2H-WSe2 (space group P63/mmc) doped with 2.0×10²¹ cm⁻³ nitrogen occupying 6.25% of the selenium sites, bulk layered material, ordered neutral dopants, lattice constants fixed at pristine r2SCAN+rVV10 values, SOC neglected | TASK on r2SCAN+rVV10 geometries (remark: not checked against measurements; its carriers are neither clearly free nor bound) | shift of the conduction band edge on doping (aligned at the host's cores) 0.150 eV | spectral weight kept by the conduction band edge 82 % | share of the conduction band edge on N 0.5 %
heavily gallium-doped 3C-SiC (F-43m, doping concentration 1.8×10²¹ cm⁻³, 3.7% C-site substitution), periodically doped with neutral impurities, r2SCAN cell parameters from before doping, excluding SOC | r2SCAN (remark: not checked against measurements) | shift of the conduction band edge on doping (aligned at the host's cores) 0.047 eV | spectral weight kept by the conduction band edge 95 % | share of the conduction band edge on Ga 4.2 % | spin splitting of the conduction band edge (minority minus majority) 0.015 eV
heavily doped InGaZnO4 (R3m) in which 3.1×10²¹ niobium atoms per cm³ replace 25% of the zinc atoms, crystal with separate Ga and Zn layers, neutral dopants in a periodic supercell, undoped r2SCAN lattice parameters, without SOC | LAK on r2SCAN geometries (remark: not checked against measurements) | shift of the conduction band edge on doping (aligned at the host's cores) 0.017 eV | spectral weight kept by the conduction band edge 96 % | share of the conduction band edge on Nb 1.3 % | spin splitting of the conduction band edge (minority minus majority) 0.062 eV
4H-SiC (P63mc) doped with boron to 1.3×10²¹ cm⁻³ (2.78% of the carbon sites), ordered array of neutral impurities on quasi-cubic (k) sites, 4 nearest-neighbor Si, pure host's r2SCAN lattice, local symmetry 3m, spin-orbit coupling neglected | HSE06 on r2SCAN geometries (remark: not checked against measurements; another form is close in energy, and other methods may prefer it; its carriers are neither clearly free nor bound) | shift of the conduction band edge on doping (aligned at the host's cores) 0.078 eV | spectral weight kept by the conduction band edge 99 % | share of the conduction band edge on B 0.9 % | spin splitting of the conduction band edge (minority minus majority) 0.011 eV
InGaZnO4 (R3m) with La on 25% of the Zn sites (3.1×10²¹ cm⁻³), crystal with Ga and Zn in separate layers, periodic array of neutral dopants, at the undoped r2SCAN lattice, no spin-orbit coupling | r2SCAN (remark: not checked against measurements) | shift of the conduction band edge on doping (aligned at the host's cores) 0.053 eV | spectral weight kept by the conduction band edge 86 % | share of the conduction band edge on La 2.3 %
GaN (P63mc) with Cd on 2.78% of the Ga sites (1.2×10²¹ cm⁻³), periodic array of neutral dopants, at the undoped r2SCAN lattice, no spin-orbit coupling | HSE06 on r2SCAN geometries (remark: not checked against measurements; its carriers are neither clearly free nor bound) | shift of the conduction band edge on doping (aligned at the host's cores) 0.019 eV | spectral weight kept by the conduction band edge 99 % | share of the conduction band edge on Cd 1.5 % | spin splitting of the conduction band edge (minority minus majority) 0.017 eV
4H-SiC (P63mc) doped with 7.6×10²⁰ cm⁻³ Sb (1.56% of the C sublattice), neutral dopants periodically arranged on hexagonal sites (4 Si neighbors, symmetry 3m), undoped lattice constants from r2SCAN, SOC omitted | LAK on r2SCAN geometries (remark: not checked against measurements; another form is close in energy, and other methods may prefer it) | shift of the conduction band edge on doping (aligned at the host's cores) -0.121 eV | spectral weight kept by the conduction band edge 88 % | share of the conduction band edge on Sb 2.9 %
2H-MoSe2:N (P63/mmc, [N] = 5.0×10²⁰ cm⁻³, 1.56% of Se sites), bulk layered material, ordered neutral dopants, lattice constants fixed at pristine r2SCAN+rVV10 values, SOC neglected | r2SCAN on r2SCAN+rVV10 geometries (remark: not checked against measurements; its carriers are neither clearly free nor bound) | shift of the conduction band edge on doping (aligned at the host's cores) 0.050 eV | spectral weight kept by the conduction band edge 93 % | share of the conduction band edge on N 0.2 % | spin splitting of the conduction band edge (minority minus majority) 0.014 eV
GaN (P63mc) at a doping level of 2.7×10²¹ cm⁻³ (6.25% substitution of Ga by Cd), periodically doped with neutral impurities, r2SCAN cell parameters from before doping, excluding SOC | HSE06 on r2SCAN geometries (remark: not checked against measurements; its carriers are neither clearly free nor bound) | shift of the conduction band edge on doping (aligned at the host's cores) 0.002 eV | spectral weight kept by the conduction band edge 99 % | share of the conduction band edge on Cd 3.1 % | spin splitting of the conduction band edge (minority minus majority) 0.038 eV
heavily boron-doped 3C-SiC (F-43m, doping concentration 1.5×10²¹ cm⁻³, 3.12% C-site substitution), periodically doped with neutral impurities, r2SCAN cell parameters from before doping, excluding SOC | HSE06 on r2SCAN geometries (remark: not checked against measurements; its carriers are neither clearly free nor bound) | shift of the conduction band edge on doping (aligned at the host's cores) 0.067 eV | spectral weight kept by the conduction band edge 99 % | share of the conduction band edge on B 1.1 % | spin splitting of the conduction band edge (minority minus majority) 0.005 eV
heavily doped InGaZnO4 (R3m) in which 3.1×10²¹ silicon atoms per cm³ replace 25% of the zinc atoms, crystal with separate Ga and Zn layers, neutral dopants in a periodic supercell, undoped r2SCAN lattice parameters, without SOC | r2SCAN (remark: not checked against measurements) | shift of the conduction band edge on doping (aligned at the host's cores) -0.265 eV | spectral weight kept by the conduction band edge 95 % | share of the conduction band edge on Si 1.6 %
GaN (P63mc) with Ge on 2.08% of the N sites (9.2×10²⁰ cm⁻³), periodic array of neutral dopants, at the undoped r2SCAN lattice, no spin-orbit coupling | r2SCAN (remark: not checked against measurements) | shift of the conduction band edge on doping (aligned at the host's cores) 0.086 eV | spectral weight kept by the conduction band edge 95 % | share of the conduction band edge on Ge 0.9 % | spin splitting of the conduction band edge (minority minus majority) 0.012 eV
4H-SiC (P63mc) doped with aluminum to 1.0×10²¹ cm⁻³ (2.08% of the carbon sites), neutral dopants periodically arranged on hexagonal sites (4 Si neighbors, symmetry 3m), undoped lattice constants from r2SCAN, SOC omitted | TASK on r2SCAN geometries (remark: not checked against measurements; another form is close in energy, and other methods may prefer it) | shift of the conduction band edge on doping (aligned at the host's cores) -0.016 eV | spectral weight kept by the conduction band edge 96 % | share of the conduction band edge on Al 2.0 % | spin splitting of the conduction band edge (minority minus majority) 0.019 eV
4H-SiC (P63mc) doped with indium to 1.0×10²¹ cm⁻³ (2.08% of the silicon sites), neutral dopants periodically arranged on hexagonal sites (4 C neighbors, symmetry 3m), undoped lattice constants from r2SCAN, SOC omitted | HSE06 on r2SCAN geometries (remark: not checked against measurements; another form is close in energy, and other methods may prefer it; its carriers are neither clearly free nor bound) | shift of the conduction band edge on doping (aligned at the host's cores) 0.073 eV | spectral weight kept by the conduction band edge 97 % | share of the conduction band edge on In 1.2 % | spin splitting of the conduction band edge (minority minus majority) 0.006 eV
heavily indium-doped 3C-SiC (F-43m, doping concentration 1.5×10²¹ cm⁻³, 3.12% Si-site substitution), periodically doped with neutral impurities, r2SCAN cell parameters from before doping, excluding SOC | r2SCAN (remark: not checked against measurements; its carriers are neither clearly free nor bound) | shift of the conduction band edge on doping (aligned at the host's cores) 0.113 eV | spectral weight kept by the conduction band edge 96 % | share of the conduction band edge on In 3.2 % | spin splitting of the conduction band edge (minority minus majority) 0.006 eV
InGaZnO4 (R3m) with B on 25% of the Ga sites (3.1×10²¹ cm⁻³), crystal with Ga and Zn in separate layers, periodic array of neutral dopants, at the undoped r2SCAN lattice, site symmetry 3m, no spin-orbit coupling | HSE06 on r2SCAN geometries (remark: not checked against measurements) | shift of the conduction band edge on doping (aligned at the host's cores) -0.087 eV | spectral weight kept by the conduction band edge 81 % | share of the conduction band edge on B 2.6 %
4H-SiC (P63mc) doped with indium to 3.0×10²¹ cm⁻³ (6.25% of the silicon sites), neutral dopants periodically arranged on hexagonal sites (4 C neighbors, symmetry 3m), undoped lattice constants from r2SCAN, SOC omitted | TASK on r2SCAN geometries (remark: not checked against measurements; another form is close in energy, and other methods may prefer it; its carriers are neither clearly free nor bound) | shift of the conduction band edge on doping (aligned at the host's cores) 0.221 eV | spectral weight kept by the conduction band edge 92 % | share of the conduction band edge on In 3.9 % | spin splitting of the conduction band edge (minority minus majority) 0.020 eV
heavily doped InGaZnO4 (R3m) in which 3.1×10²¹ tantalum atoms per cm³ replace 25% of the zinc atoms, periodically doped crystal, Ga and Zn segregated by layer, neutral dopants in a Cs configuration, cell held at the pristine r2SCAN size and shape, no spin-orbit interaction | LAK on r2SCAN geometries (remark: not checked against measurements; another form is close in energy, and other methods may prefer it) | shift of the conduction band edge on doping (aligned at the host's cores) -0.136 eV | spectral weight kept by the conduction band edge 97 % | share of the conduction band edge on Ta 2.4 % | spin splitting of the conduction band edge (minority minus majority) 0.093 eV
2H-MoTe2 (space group P63/mmc) doped with 1.6×10²¹ cm⁻³ phosphorus occupying 6.25% of the tellurium sites, bulk layered material, ordered neutral dopants, lattice constants fixed at pristine r2SCAN+rVV10 values, SOC neglected | TASK on r2SCAN+rVV10 geometries (remark: not checked against measurements; its carriers are neither clearly free nor bound) | shift of the conduction band edge on doping (aligned at the host's cores) 0.090 eV | spectral weight kept by the conduction band edge 90 % | share of the conduction band edge on P 0.5 %
heavily indium-doped 3C-SiC (F-43m, doping concentration 1.8×10²¹ cm⁻³, 3.7% Si-site substitution), periodically doped with neutral impurities, r2SCAN cell parameters from before doping, excluding SOC | LAK on r2SCAN geometries (remark: not checked against measurements; its carriers are neither clearly free nor bound) | shift of the conduction band edge on doping (aligned at the host's cores) 0.093 eV | spectral weight kept by the conduction band edge 97 % | share of the conduction band edge on In 3.6 % | spin splitting of the conduction band edge (minority minus majority) -0.002 eV
GaN (P63mc) at a doping level of 1.2×10²¹ cm⁻³ (2.78% substitution of N by Si), periodically doped with neutral impurities, r2SCAN cell parameters from before doping, excluding SOC | HSE06 on r2SCAN geometries (remark: not checked against measurements) | shift of the conduction band edge on doping (aligned at the host's cores) 0.111 eV | spectral weight kept by the conduction band edge 93 % | share of the conduction band edge on Si 0.9 % | spin splitting of the conduction band edge (minority minus majority) 0.014 eV
heavily doped InGaZnO4 (R3m) in which 3.1×10²¹ zirconium atoms per cm³ replace 25% of the zinc atoms, crystal with separate Ga and Zn layers, neutral dopants in a periodic supercell, undoped r2SCAN lattice parameters, without SOC | HSE06 on r2SCAN geometries (remark: not checked against measurements) | shift of the conduction band edge on doping (aligned at the host's cores) -0.560 eV | spectral weight kept by the conduction band edge 95 % | share of the conduction band edge on Zr 1.6 %
4H-SiC (P63mc) with In on 2.78% of the Si sites (1.3×10²¹ cm⁻³), periodic array of neutral dopants, site beside 4 C (hexagonal), at the undoped r2SCAN lattice, site symmetry 3m, no spin-orbit coupling | HSE06 on r2SCAN geometries (remark: not checked against measurements; another form is close in energy, and other methods may prefer it; its carriers are neither clearly free nor bound) | shift of the conduction band edge on doping (aligned at the host's cores) 0.079 eV | spectral weight kept by the conduction band edge 97 % | share of the conduction band edge on In 1.5 % | spin splitting of the conduction band edge (minority minus majority) 0.011 eV
heavily gallium-doped 3C-SiC (F-43m, doping concentration 3.0×10²¹ cm⁻³, 6.25% C-site substitution), periodically doped with neutral impurities, r2SCAN cell parameters from before doping, excluding SOC | r2SCAN (remark: not checked against measurements; its carriers are neither clearly free nor bound) | shift of the conduction band edge on doping (aligned at the host's cores) 0.069 eV | spectral weight kept by the conduction band edge 95 % | share of the conduction band edge on Ga 5.5 %
4H-SiC (P63mc) doped with tin to 1.3×10²¹ cm⁻³ (2.78% of the carbon sites), neutral dopants periodically arranged on hexagonal sites (4 Si neighbors, symmetry 3m), undoped lattice constants from r2SCAN, SOC omitted | TASK on r2SCAN geometries (remark: not checked against measurements; another form is close in energy, and other methods may prefer it) | shift of the conduction band edge on doping (aligned at the host's cores) -0.088 eV | spectral weight kept by the conduction band edge 91 % | share of the conduction band edge on Sn 5.5 %
GaN (P63mc) at a doping level of 1.2×10²¹ cm⁻³ (2.78% substitution of N by Te), periodically doped with neutral impurities, r2SCAN cell parameters from before doping, excluding SOC | LAK on r2SCAN geometries (remark: not checked against measurements) | shift of the conduction band edge on doping (aligned at the host's cores) -0.056 eV | spectral weight kept by the conduction band edge 92 % | share of the conduction band edge on Te 0.7 %
2H-WSe2 (P63/mmc) with N on 1.56% of the Se sites (5.0×10²⁰ cm⁻³), bulk layered crystal, periodic array of neutral dopants, at the undoped r2SCAN+rVV10 lattice, no spin-orbit coupling | TASK on r2SCAN+rVV10 geometries (remark: not checked against measurements; its carriers are neither clearly free nor bound) | shift of the conduction band edge on doping (aligned at the host's cores) 0.052 eV | spectral weight kept by the conduction band edge 94 % | share of the conduction band edge on N 0.1 % | spin splitting of the conduction band edge (minority minus majority) 0.015 eV
3C-SiC (F-43m) with Sn on 3.7% of the C sites (1.8×10²¹ cm⁻³), periodic array of neutral dopants, at the undoped r2SCAN lattice, no spin-orbit coupling | LAK on r2SCAN geometries (remark: not checked against measurements) | shift of the conduction band edge on doping (aligned at the host's cores) -0.102 eV | spectral weight kept by the conduction band edge 92 % | share of the conduction band edge on Sn 5.0 %